DFT results

With r2SCAN+rVV10, we obtain for CaLu₂Te₄ (C2/m) a theoretical band gap of 1.30 eV.
Calculations on half-Heusler HfRhAs (F4̄3m) with PBE yield a formation energy of -0.94 eV per atom.
With HSE06+D3, we obtain for CrF₂ (P2₁/c) a theoretical band gap of 3.88 eV.
With r²SCAN, we obtain for Li₂TiAg₃ (P4/nmm) a volume of 17.3 Å³ per atom.
With a study of an altermagnet's splitting in HSE06 (with r2SCAN+rVV10's k-mesh correction), we obtain for CoMnPN3 (Cc) (remark: from a coarse k-mesh) a mean altermagnetic splitting in HSE06 of 0.095 eV.
Calculations on KCuTi2S4 (R-3m) with r²SCAN yield a volume of 18.0 Å³ per atom.
With r²SCAN, we obtain for UTi₂H₆ (R3) a volume of 8.6 Å³ per atom.
Calculations on CeYPt₄ (F4̄3m) with r²SCAN (remark: the magnetic order is undecided) yield a net magnetic moment of 0.16 μB per atom.
With HSE06, we obtain for KSmPdO₃ (C2/m) (remark: 4f levels left out) a theoretical least direct gap of 2.74 eV.
With r2SCAN+D4, we obtain for Si₂H₄O(OH)F (P1) a net magnetic moment of 0.00 μB per atom.
Calculations on TlIF₆ (R3) with G0W0@r2SCAN (with r2SCAN's spin-orbit coupling added) yield a theoretical least direct gap by G0W0 with spin-orbit coupling of 7.25 eV and a theoretical excess of the least direct gap over the band gap by G0W0 with spin-orbit coupling of 0.26 eV.
Calculations on Sr₂CrVO₆ (Fm3̄m) with r²SCAN yield a formation energy of -2.93 eV per atom.